{"formula": "Sm-type Y", "xc": "r²SCAN", "mean Bader basin volume V_Bader of Y [Å³]": 32.8}
{"formula": "Sr2IrCuN", "sg": "P4/mmm, #123", "xc": "r²SCAN", "color coordinate L*": 76, "CIELAB a*": 2, "CIELAB yellow-blue coordinate b*": 2, "C* value in CIELAB color space": 3}
{"formula": "Ba3Au2Sn2", "sg": "C2/m, #12", "xc": "r²SCAN", "mean Bader basin volume V_Bader of Ba [Å³]": 30.3, "mean Bader basin volume V_Bader of Au [Å³]": 32.6, "mean Bader basin volume V_Bader of Sn [Å³]": 44.2}
{"formula": "RuIrCuSi", "sg": "F-43m", "xc": "r²SCAN", "mean Bader basin volume V_Bader of Ru [Å³]": 14.5, "mean Bader basin volume V_Bader of Ir [Å³]": 17.2, "mean Bader basin volume V_Bader of Cu [Å³]": 9.2, "mean Bader basin volume V_Bader of Si [Å³]": 9.3}
{"formula": "AgVOF4", "sg": "P21/c", "xc": "GW (G0W0 from r²SCAN)", "calculated bandgap [eV]": 3.6}
{"formula": "TbOs2", "sg": "P63/mmc, #194", "xc": "r²SCAN", "shear modulus [GPa]": 48.0, "Young's modulus of elasticity [GPa]": 135, "Poisson's ratio ν": 0.40, "calculated density [g/cm^3]": 16.7, "inverse volume compressibility [GPa]": 225, "AU": 0.13}
{"formula": "PdP3O9", "sg": "Cc, #9", "xc": "r²SCAN", "energy above the hull (EAH) [meV atom⁻¹]": 22, "cohesion energy [eV atom⁻¹]": 4.93, "calculated density [g/cm^3]": 3.54}
{"formula": "In2USnBr8", "sg": "P-1", "xc": "r²SCAN+U", "magnetization M [μB/atom]": 0.2}
{"formula": "Cs7Fe4F15", "sg": "P21/c, #14", "xc": "r²SCAN+U", "ΔEf [eV atom⁻¹]": -2.8}
{"formula": "TcAlGe", "sg": "I4mm, #107", "xc": "r²SCAN", "occupation n_4p per Ge atom": 2.7, "Ge 4p-band center vs. VBM (occupied states) [eV]": -4.19}
{"formula": "ZnPtSbO6", "sg": "P-31c, #163", "xc": "r²SCAN", "absolute local spin moment on Pt including SOC [μ_B]": 0.13, "net spin magnetic moment including spin–orbit interaction [μB per formula unit]": 0.56}
{"formula": "Nb2AuC", "sg": "P63/mmc, #194", "xc": "r²SCAN", "calculated SOC-corrected band gap [eV]": 0.00}